{"compound": "molybdenum tantalum oxide (MoTaO4)", "space_group": "P2/m", "method": "r²SCAN+D3(BJ)", "hole effective mass (harmonic mean over directions) [m_e]": 1.303, "maximum local spin moment [μB]": 2.449}
{"compound": "strontium bismuth bromide (Sr2BiBr)", "space_group": "R-3m", "method": "DFT-r2SCAN", "hole effective mass (harmonic mean over directions) [m_e]": 0.410}
{"compound": "RbBrCl2", "space_group": "R-3m", "method": "DFT-PBEsol", "hole effective mass (harmonic mean over directions) [m_e]": 1.809}
{"compound": "GaAlS2Te", "space_group": "Imm2", "system": "SL with (m, n) = (1, 1)", "method": "DFT-r2SCAN", "remark": "doubtful: two programs disagree under PBEsol", "hole effective mass (harmonic mean over directions) [m_e]": 1.682}
{"compound": "Ga4TeSeS2", "space_group": "P3m1", "system": "SL with (m, n) = (3, 3)", "method": "optPBE-vdW", "remark": "doubtful: the gap is so narrow that the bands may be inverted", "hole effective mass (harmonic mean over directions) [m_e]": 0.274}
{"compound": "CuBSeS", "space_group": "I212121", "system": "1 + 1 superlattice", "method": "DFT-r2SCAN", "hole effective mass (harmonic mean over directions) [m_e]": 0.656, "50th-percentile optical transition energy [eV]": 5.433}
{"compound": "4H-SnSe2", "space_group": "P6_3mc", "method": "HSE06+D3", "hole effective mass (harmonic mean over directions) [m_e]": 0.445}
{"compound": "Rb2Cu2SSe", "space_group": "Amm2", "method": "DFT-HSE06", "hole effective mass (harmonic mean over directions) [m_e]": 0.737}
{"compound": "sodium aluminum telluride (NaAlTe2)", "space_group": "P-3m1", "method": "DFT (LDA)", "hole effective mass (harmonic mean over directions) [m_e]": 0.368}
{"compound": "MgGeAs2", "space_group": "I-42d", "method": "DFT-HSE06", "hole effective mass (harmonic mean over directions) [m_e]": 0.204}
{"compound": "scandium gallium nitride (ScGaN2)", "space_group": "Pmc2_1", "method": "DFT-r2SCAN", "remark": "doubtful", "hole effective mass (harmonic mean over directions) [m_e]": 3.268}
{"compound": "MgGeSbAs", "space_group": "I212121", "system": "1 + 1 superlattice", "method": "DFT-HSE06", "hole effective mass (harmonic mean over directions) [m_e]": 0.167}
{"compound": "yttrium silver telluride (YAgTe2)", "space_group": "P-3m1", "method": "TASK", "hole effective mass (harmonic mean over directions) [m_e]": 0.289}
{"compound": "Rb2Al2BiAsH2", "space_group": "Pm", "system": "1 + 1 superlattice", "method": "TASK", "remark": "doubtful", "hole effective mass (harmonic mean over directions) [m_e]": 0.286}
{"compound": "CsRbMgCdSb2", "space_group": "Pmm2", "system": "1 + 1 superlattice", "method": "r²SCAN+rVV10", "hole effective mass (harmonic mean over directions) [m_e]": 0.402}
{"compound": "cesium scandium oxide (CsScO2)", "space_group": "R-3m", "method": "DFT-HSE06", "hole effective mass (harmonic mean over directions) [m_e]": 1.030}
{"compound": "Cd2Zn2SeTe3", "space_group": "R3m", "system": "SL with (m, n) = (2, 2)", "method": "PBEsol+U", "hole effective mass (harmonic mean over directions) [m_e]": 0.182}
{"compound": "TiSiO4", "space_group": "I41md", "method": "DFT (LDA)", "hole effective mass (harmonic mean over directions) [m_e]": 1.544}
{"compound": "Rb2Pt3Se2S2", "space_group": "Fmm2", "system": "1 + 1 superlattice", "method": "DFT-r2SCAN", "hole effective mass (harmonic mean over directions) [m_e]": 0.920}
{"compound": "barium strontium oxide (BaSrO4)", "space_group": "C2/m", "system": "SL with (m, n) = (1, 1)", "method": "BEEF-vdW", "remark": "doubtful", "hole effective mass (harmonic mean over directions) [m_e]": 3.319}
{"compound": "MgAsP", "space_group": "C222", "system": "2 + 2 superlattice", "method": "DFT-r2SCAN", "hole effective mass (harmonic mean over directions) [m_e]": 0.342, "G_Hill [GPa]": 22.73, "E_Hill [GPa]": 58.64, "ν_VRH": 0.290, "v_L (polycrystal) [km s⁻¹]": 4.928, "transverse sound velocity v_t of the polycrystalline aggregate [km s⁻¹]": 2.680}
{"compound": "cesium lutetium scandium telluride (Cs2LuScTe4)", "space_group": "R-3m", "system": "SL with (m, n) = (2, 2)", "method": "DFT-r2SCAN", "hole effective mass (harmonic mean over directions) [m_e]": 0.349}
{"compound": "Hf-Au-Ga compound HfAuGa", "space_group": "F-43m", "method": "HLE16", "remark": "doubtful", "hole effective mass (harmonic mean over directions) [m_e]": 0.666}
{"compound": "SnAu2Ag2GeO4", "space_group": "C2", "system": "SL with (m, n) = (1, 1)", "method": "TASK", "remark": "doubtful", "hole effective mass (harmonic mean over directions) [m_e]": 0.474}